DFT results

a Ga dangling bond (backed by three N) with added F near the interface of SiO2 on the polar faces of GaN, 0.6 Å into the GaN from interface 1, the Ga face, (0001), of GaN against SiO2 | r²SCAN (remark: one site in one model; the site was built around H, so may be tight; a lower structure may be missing; not checked against measurements) | E_bind of F (isolated-atom reference, positive = stable against loss of the atom), same charge 0 with and without the atom: 5.48 eV | binding energy relative to an isolated F atom (positive if bound) with the Fermi level at the valence band maximum of GaN: 3.24 eV | energy released on binding a free F atom with the Fermi level in the middle of the GaN band gap: 4.43 eV | binding energy with respect to free atomic fluorine for a Fermi level at the GaN conduction-band edge (positive means favourable): 5.48 eV
uncovered Ir(111) surface, reaction TiCl3* → TiCl2* + Cl* (further dissociation; following TiCl4 → TiCl3* + Cl*; the grafted Ti is bonded to three Ir of the surface), surface supercell of 1.02 nm² | transition-state theory on RPBE//r2SCAN+rVV10 (remark: not checked against measurements) | log₁₀ of the first-order rate constant for barrier crossing at 100 °C, in s⁻¹: 6.4 | log₁₀ of the first-order rate constant for barrier crossing at 200 °C, in s⁻¹: 7.7 | log₁₀ of the first-order rate constant for barrier crossing at 300 °C, in s⁻¹: 8.5 | log₁₀ of the first-order rate constant for barrier crossing at 400 °C, in s⁻¹: 9.1
W(OH)* on Si-terminated t-WSi₂(112) | r2SCAN+rVV10//rev-vdW-DF2 (remark: the same calculation in rev-vdW-DF2 missed its lab check) | E_form (ref. W(s), H₂O(g), H₂(g)): -0.63 eV
*CH₃NH₂ → *CH₃NH + *H on theta-CuAl₂(001) (Al-terminated) | rev-vdW-DF2 | TS N···H distance (bond cleavage): 1.58 angstrom | absolute value of the transition-state imaginary frequency, frozen slab: 1128 cm^-1 | net Bader charge on the adsorbate in the activated complex: -1.18 e | ΔE_ZPE‡ for the forward reaction: -0.24 eV
In-Ga-O in the amorphous phase (In:Ga at. ratio 1:1), O atom (neighbours Ga at 1.89 Å (which has 4 O), In at 2.14 Å (6 O), Ga at 2.18 Å (5 O), In at 2.37 Å (6 O); 2.63 Å from the defect) at interstitial H (charge -1; as H on metal; nearest metals Ga at 1.8 Å, In at 2.0 Å, In at 2.7 Å, In at 3.1 Å and In at 3.4 Å) | LAK ΔSCF on r2SCAN geometries (remark: not checked against measurements; a learned potential made the glass; usually not the lowest form at this charge; includes a lasting rearrangement of the glass; without the cell's charged background, about 0.2 eV higher per unit of positive charge) | O 1s binding energy relative to the average for oxygen in the defect-free film: -0.29 eV
pyridine adsorbed on chlorinated monoclinic HfO2(-111), with 2.3 terminal Cl and 6.9 bridging Cl per nm², coverage 0.76 per nm², intact | r2SCAN+rVV10 (remark: not checked against measurements) | electronic adsorption energy ΔE_ads, exothermic negative: -0.47 eV
GaP, Mg interstitial defect, q = +2, defect density 1×10²⁰ cm⁻³, without phonon-carrier scattering | PBEsol (partly with r2SCAN force constants) + T-matrix and Boltzmann transport (remark: the same calculation in r2SCAN missed its lab check on dopants that give free carriers; the defect's scattering is probably a little low) | average phonon-defect scattering rate at 0.5 THz: 0.0047 ns⁻¹ | average phonon-defect scattering rate at 1 THz: 0.10 ns⁻¹ | average phonon-defect scattering rate at 1.5 THz: 0.95 ns⁻¹ | average phonon-defect scattering rate at 2 THz: 7.6 ns⁻¹ | average phonon-defect scattering rate at 3 THz: 73 ns⁻¹
alpha-Al₂O₃ in R3̄c, complex formed by C replacing Al and F replacing O, most favourable atomic arrangement for each defect charge | r²SCAN (remark: not checked against measurements) | relaxation volume ΔV_rel of the +2 charge state, Fermi energy at the valence band edge: 3.2 Å^3 | relaxation volume for q = +2, EF at the CBM: 19.1 Å^3 | formation energy shift per percent of tensile biaxial (001) strain, q = +2, at EF = EV: 200 meV/% | lowest slope of formation energy vs. tensile strain among defect orientations, uniaxial stress along [100], charge +2, Fermi level at the valence band maximum: 63 meV/% | maximum strain derivative of the defect formation energy over orientations, uniaxial tension along [100], charge state +2, Fermi level at the VBM: 86 meV/%
a-InGaZnO₄ (low density, 5.53 g/cc), O atom (bonded to 1 In, 1 Ga and 1 Zn; 3.35 Å from the defect) at an O vacancy holding one H (charge +1; as H on metal; the missing O was bonded to 2 In, 1 Ga and 1 Zn; nearest metals Ga at 1.8 Å, In at 2.2 Å, In at 2.6 Å, Zn at 3.6 Å and Zn at 3.7 Å) | HSE06 on r2SCAN geometries (remark: such values missed their lab check; a learned potential made the glass; includes a lasting rearrangement of the glass) | ¹⁷O quadrupole coupling constant (C_Q): -5.02 MHz
Si(100)-(2×1) with 0.5 ML OH and 0.5 ML H (one of each on every dimer, OH all on one side of the row), band of the Si-O stretch of OH bonded to Si (one mode per cell) at the reacting site after the step O-H* + Hf(NEtMe)4 → O-Hf(NEtMe)3* + HNEtMe, simulation cell of 1.2 nm² | PBEsol (remark: not checked against measurements; the product may have lower forms; rough, from few k-points) | IR intensity per cell summed over both in-plane directions: 26 km/mol
In-Zn-O in the amorphous phase (In:Zn at. ratio 2:1), In atom (neighbours O at 2.08, 2.09 and 2.10 Å; nearest metal Zn at 3.19 Å; 1.75 Å from the defect) with the most spin in its sphere at an O vacancy (charge +1; the missing O was bonded to 4 In; nearest metals In at 1.7 Å, In at 2.4 Å, In at 2.5 Å, In at 2.8 Å and Zn at 3.6 Å) | LAK on r2SCAN geometries (remark: not checked against measurements; a learned potential made the glass; it may ionize in a larger cell; the isotropic part lacks core polarization; this form is never the stable one in HSE06) | ¹¹⁵In Fermi contact hyperfine coupling: 3988 MHz | ¹¹⁵In HFCC (smallest-magnitude principal component): 3897 MHz | A_mid(¹¹⁵In) (hyperfine principal value of intermediate magnitude): 3901 MHz | ¹¹⁵In HFCC (largest-magnitude principal component): 4168 MHz
N₂H₄(a) → NH₂NH(a) + H(a) on TiN(100)-N/Ti | rev-vdW-DF2 (remark: this method missed its lab check) | activation energy from the adsorbed reactant: 0.71 eV | ETS − E(gas-phase reactant): -0.38 eV
GeS₂ (amorphous), one He atom, lowest-energy interstitial site of one cell, centre 3.29 Å from the nearest pristine host atom, shortest contact with the host He···S 3.29 Å | r2SCAN on r2SCAN+rVV10 geometries (remark: not checked against measurements; a learned potential made the glass) | incorporation energy E_inc (free-gas reference, negative means bound): 0.01 eV
MoHCl₃* → MoCl₃* + H* on Mo(110) | harmonic transition-state theory on RPBE//rev-vdW-DF2 (remark: further bonds break past the saddle) | log10(k1/s⁻¹), forward step, T = 200 °C: 5.9 | log10(k1/s⁻¹), forward step, T = 300 °C: 7.2 | log10(k1/s⁻¹), forward step, T = 400 °C: 8.2 | lg(k_rev/s⁻¹) at 300 °C, site-normalised, unit coverages: 10.5
silanol-terminated SiO₂ (α-cristobalite, (101) face) with 4.9 single ≡Si–OH sites per nm², C atom (in C4H12NOSi; bonded to 3 H and N; one of 2 alike) of the adsorbed product of the step O-SiMe2(NMe2)* + N2O → O-SiMe(NMe2)(OMe)* + N2 (earlier: SiMe2(NMe2)2 binds at O-H and loses NMe2 as HNMe2), surface coverage 0.61 nm⁻² | PBEsol ΔSCF on r2SCAN+rVV10 geometries (remark: its lab check passed, but had no case like this; the product may have lower forms) | EB(C 1s) (adsorbate-free surface E_vac = 0, calibrated to one experimental line): 291.32 eV
a 6-atom Rh cluster on bare β-Si3N4(0001), unreacted with the surface | HSE06+D3(BJ)//r2SCAN+rVV10 (remark: the same calculation in r2SCAN+rVV10 missed its lab check; a larger cell may hold a lower, longer shape; rests on an intact structure that is metastable against reacting with the surface; the surface is metastable, as it has a lower form) | energy of the heaped or upright form less the flat-lying form: 1.34 eV